Simulation summary

compound; space group; system; functional; E_vac − E_F [eV]
RuNb4Ta4(110) slab; C2/m, no. 12; -; DFT (r2SCAN); 3.8
ErPr2Si2(110) slab; P4/mbm, no. 127; -; DFT (r2SCAN); 2.8
Ru8La3B6(111) slab; Fmmm, no. 69; -; DFT (r2SCAN); 3.3
CrAs (chromium arsenide); P6_3/mmc, no. 194; (20-21) surface plane; DFT (r2SCAN); 4.8
BiAuPd2(211) slab; P4/mmm, no. 123; -; r²SCAN+rVV10; 4.6
ZnZr4O2(010) slab; Cmcm, no. 63; -; DFT (r2SCAN); 3.4
YGe2(061) slab; Cmmm, no. 65; -; DFT (r2SCAN); 4.3
CuMg3Ca(041) slab; Cmmm, no. 65; -; DFT (r2SCAN); 3.5
VScB4(10-13) slab; P6/mmm, no. 191; -; DFT (PBEsol); 4.0
GaZr4C2(023) slab; Cmcm, no. 63; -; DFT (r2SCAN); 3.5
PtB (platinum monoboride); R-3m, no. 166; (10-17) surface plane; DFT (PBEsol); 4.4
Ti4N5; I4/m; (130) surface; DFT (r2SCAN); 3.7
PdSr2Ge3(012) slab; Fmmm, no. 69; -; DFT (r2SCAN); 3.5
Zn3Cu2Ca3(021) slab; Cmcm, no. 63; -; DFT (r2SCAN); 3.0
Sc4TaRu5; P4/mmm; (110) surface; r²SCAN+rVV10; 4.2
YRe2; P63/mmc; (10-12) surface; r²SCAN+rVV10; 3.5
Pd7MnGe2(101) slab; I4/mmm, no. 139; -; DFT (r2SCAN); 4.5
AgLuSb2(102) slab; P4/nmm, no. 129; -; DFT (r2SCAN); 4.3
La2WN3; C2/m; (010) surface; DFT (r2SCAN); 1.9
Ru2NbTi(111) slab; Fm-3m, no. 225; -; r²SCAN+rVV10; 3.8
Al3Se4; R-3m; (0001) surface; r²SCAN+rVV10; 4.6
Fe5Al4Si; C2/m; (113) surface; DFT (r2SCAN); 4.6
NbTi2Si(041) slab; Cmcm, no. 63; -; DFT (r2SCAN); 3.9
NiTb3Si2(102) slab; Pnma, no. 62; -; DFT (r2SCAN); 3.0
IrNiSb6(010) slab; C2/m, no. 12; spin-restricted; r²SCAN+rVV10; 4.8
Fe2W3Si3(21-30) slab; P6_3/mcm, no. 193; -; DFT (r2SCAN); 4.9
Ni3CoGe4(102) slab; P2_1/m, no. 11; spin-restricted; RPBE; 4.6
Mo2Pd3; C2/m; (20-1) surface; DFT (r2SCAN); 4.5
Mo6InSe8 Chevrel phase(10-11) slab; -; -; DFT (r2SCAN); 4.9
Ni2MgP(100) slab; Pnma, no. 62; spin-restricted; DFT (r2SCAN); 3.3
B2 AlIr(211) slab; Pm-3m, no. 221; -; r²SCAN+rVV10; 4.9
IrYGe2(105) slab; Immm, no. 71; -; DFT (r2SCAN); 4.2